Simulation summary

(H3O)NO3 (Pna21) / r²SCAN+rVV10 / avg. Bader charge (N): 0.89 e / avg. Bader charge (H): 0.67 e / avg. Bader charge (O): -0.73 e